DFT (r2SCAN) run on SnS2O8 [C2/m] (remark: doubtful) finished: directionally averaged hole effective mass (harmonic mean) = 5.504 m₀
DFT (r2SCAN) run on hexagonal Al4SiC4, (0001) biaxial strain, ε = -3% finished: directionally averaged hole effective mass (harmonic mean) = 1.021 m₀, ΔE vs. the undeformed cell = 33.49 meV per atom, average in-plane stress (σxx + σyy)/2 (tensile > 0) = -16.93 GPa